Simulation summary

C12H18BrN4O3Re (space group P-1) by r2SCAN+rVV10 → average Bader volume of N 10.8 Å^3, average Bader volume of H 5.9 Å^3, average Bader volume of Re 13.7 Å^3, average Bader volume of C 9.3 Å^3, average Bader volume of O 19.2 Å^3, average Bader volume of Br 42.1 Å^3
Ba2AsP (space group Cm) by r2SCAN+rVV10 → average Bader volume of Ba 28.6 Å^3, average Bader volume of As 35.4 Å^3, average Bader volume of P 34.5 Å^3
cubic Cu1 La2 Zn1 (space group Fm-3m, #225) by r²SCAN → average Bader volume of La 25.0 Å^3, average Bader volume of Cu 25.5 Å^3, average Bader volume of Zn 26.4 Å^3
orthorhombic ordered Na0.75Li0.25Br (space group Cmmm, #65) by r2SCAN+rVV10 → average Bader volume of Na 9.3 Å^3, average Bader volume of Li 4.2 Å^3, average Bader volume of Br 40.6 Å^3